* the reaction Si2H6* + Br* → SiH3SiH2* + HBr* on Si-terminated hexagonal MoSi2(10-11): RPBE//rev-vdW-DF2 (remark: the surface itself rearranges) E<sub>act</sub> vs. separately adsorbed reactants 1.77 eV
* elementary step *CH + *O → *C + *OH over Cu(111): RPBE//rev-vdW-DF2 E<sub>act</sub> vs. separately adsorbed reactants 1.73 eV